DFT results

Ba5Hf4O13 (space group I4/mmm) | CHGNet 0.3.0 (machine-learned potential) | volume: 15.6 Å³ per atom
monoclinic CaNb$_{2}$S$_{6}$ (space group C2/m, #12) | r²SCAN | volume: 24.5 Å³ per atom
hexagonal Al$_{3}$Au$_{2}$Hf$_{3}$Ir (space group P$\bar{6}$2m, #189), under 12 GPa pressure | SCAN+rVV10 | volume: 16.2 Å³ per atom
Pb3Sn3Se4Te2 (space group C2/m) | SOGGA | volume: 28.6 Å³ per atom